DFT results

Within DFT-r2SCAN, La₃Hg₂Sn₄ [C2/m] is found to have a density of states within about 0.2 eV of the Fermi energy of 0.354 states/eV per atom, a G_VRH of 31.38 GPa, an E_Hill of 79.47 GPa, a Hill-averaged Poisson ratio of 0.267, a longitudinal wave speed cL in a polycrystal of 3.499 km s⁻¹ and a transverse sound velocity vt of the polycrystalline aggregate of 1.974 km s⁻¹.
Ti₃NbCoAl₅ [P4mm] (-3% uniaxial strain along [001], other dimensions held) was studied in DFT-r2SCAN, where its density of states within about 0.2 eV of the Fermi energy equals 0.710 states/eV per atom.
Within DFT-r2SCAN, NbIr₂Al₅ [I4/mmm] is found to have a density of states within about 0.2 eV of the Fermi energy of 0.105 states/eV per atom, a G_VRH of 109.8 GPa, an E_Hill of 270.7 GPa, a C11 of 318.7 GPa, a C12 of 109.6 GPa and a C13 of 102.7 GPa.
ordered Ge₀.₅Si₃.₅C [Imm2] (+0.75% shear strain between [010] and [001]) was studied in DFT-r2SCAN, where its density of states within about 0.2 eV of the Fermi energy equals 0.051 states/eV per atom, its energy relative to the unstrained structure equals 0.310 meV atom⁻¹ and its shearing stress (τ) equals 0.838 GPa.
Within DFT-PBEsol, LaCoZn₆ [P4/mmm] (remark: not the ground state) is found to have a density of states within about 0.2 eV of the Fermi energy of 0.863 states/eV per atom, a spin polarization near the Fermi level of -18.62 % and a maximum spin magnetic moment on a single atom of 0.714 μB.
YCuO3 [Pm-3m] was studied in rSCAN, where its density of states within about 0.2 eV of the Fermi energy equals 0.196 states/eV per atom.
Within LDA+SOC, Ti5Ru3 [Im-3m] is found to have a density of states within about 0.2 eV of the Fermi energy of 1.139 states/eV per atom and a maximum spin magnetic moment on a single atom of 0.001 μB.
V₄Pd [Fmmm] (at 4 GPa) was studied in DFT-r2SCAN, where its density of states within about 0.2 eV of the Fermi energy equals 1.161 states/eV per atom.